Computed values

Within PBEsol, the (001) face of GeMg2O8Si2 (space group C2/m, no. 12) (t_film = 15.2 Å) is found to have an electron affinity of 4.2 eV.
W_Re in nickel perrhenate (NiRe2O8) (space group P-3m1, no. 164) (1 in every 6 substituted) was studied in r2SCAN+rVV10 (remark: doubtful), where its lattice constant c equals 5.958 Å.
Within optB88-vdW, neutral V_S (site 1 of 5) in a sheet of Mo3S10Ta2 (30-site supercell) is found to have a work function of 5.9 eV.
The (100) surface of Sr3BiS4 (space group I4/mmm) (12.0 Å film) was studied in r2SCAN, where its density of states within about 0.2 eV of the Fermi level equals 0.234 states/eV per atom.
The (11-20) face of NSc2Y (space group R-3m, no. 166) (t_film = 4.9 Å) was studied in r2SCAN+D3(BJ)+SOC (remark: doubtful: it includes the strain energy of another functional's geometry), where its surface energy equals 1.5 J/m2.
CuPdAu7 (space group P312) was studied in rMS-RPBEl, where its volume equals 16 Å³/atom.
The (110) face of MoRu3Si2 (space group P4/mmm, no. 123) (t_film = 8.1 Å) was studied in MS1, where its density of states within about 0.2 eV of the Fermi level equals 0.489 states/eV per atom.
Within BEEF-vdW, the (100) face of Mo3Ta3W2 (space group Immm, no. 71) (t_film = 8.0 Å) (remark: doubtful: it includes the strain energy of another functional's geometry) is found to have a surface energy of 3.6 J/m2.
Within r2SCAN, the (001) face of Ag4O5Te (space group I4/m, no. 87) (t_film = 3.9 Å) is found to have a computed smallest direct gap of 0.773 eV.
Within PBEsol, a (001) film of Pb8Te (thickness ≈ 10 Å, Sr substituted for the outermost Pb) is found to have a work function of 3.3 eV.
Neutral Sb_S in La4SSbSe2 (space group Imma, no. 74) (32-site supercell) was studied in r2SCAN, where its mean outward shift of the defect site's first shell of neighbours equals 0.130 Å and its largest shift of a host atom equals 0.144 Å.
P substituting for O (site 1 of 2) in Cu4O3 (space group I41/amd) (1 in 12) was studied in PBEsol (remark: doubtful: it relaxed to a cell whose proportions differ from the given one's by over 8%), where its density of states within about 0.4 eV of the Fermi level equals 0.367 states/eV per atom, its spin polarisation near the Fermi level equals -1.76 %, its net spin moment of the cell equals 1.785 μB and its largest spin moment on one atom equals 0.253 μB.